Simulation summary

compound	space group	theory	remark	HfZrTiS$_6$–HfZrTiSe$_6$ mixing energy (Cm endmembers as reference) [meV atom⁻¹]
TiZrHfSe$_4$S$_2$	Cm	r2SCAN+D3(BJ)	doubtful: the cell and its end members may not have kept one structure	-4.255